We ran r2SCAN on LiLaSnP2 (R3m) and found that its net magnetic moment is 0.00 μB/atom.
When M'-type lutetium tantalate is calculated with PBEsol, the density is 9.90 g/cm³. Experiment gives LuTaO4 (phase not stated) a density of 9.75 g/cm³.
We ran PBEsol on TiV2S4 (C2/m, #12) and found that its density is 4.35 g/cm³ and its states at Fermi level is 0.55 per eV per atom.
When scheelite-type silver perrhenate is calculated with an optimally tuned hybrid with spin-orbit coupling, the computed band gap is 5.03 eV.
We ran r2SCAN on RbMnCrF6 (F-43m) and found that its density is 3.86 g/cm³, its energy above competing phases is 8 meV/atom and its cohesive energy is 4.47 eV/atom. When RbMnCrF6 (cubic, Fd-3m) is measured, the density is 3.76 g/cm³ (pycnometry).
When Mg2Ni5CuB (I4/mmm) is calculated with r2SCAN, the density is 6.77 g/cm³, the cohesive energy is 4.29 eV/atom and the states at Fermi level is 0.18 per eV per atom.
When Heusler ScCo2Sn is calculated with r2SCAN, the density is 7.78 g/cm³, the energy above competing phases is -17 meV/atom, the cohesive energy is 4.55 eV/atom and the states at Fermi level is 0.26 per eV per atom.
When CuOsO4 (P2/c, #13) is calculated with r2SCAN, the volume is 10.5 Å³/atom.
When SrCrC3I4 (C2/m, #12) is calculated with r2SCAN+rVV10, the formation energy is -0.79 eV/atom.
When thallium pyrovanadate (P-3m1, #164) is calculated with PBE, the formation energy is -1.73 eV/atom.
When Sc2MgGeSi (Cmmm, #65) is calculated with PBE, the net magnetic moment is 0.00 μB/atom.
When BiCl3 (P63/m) is calculated with HSE06, the computed least direct gap is 4.26 eV.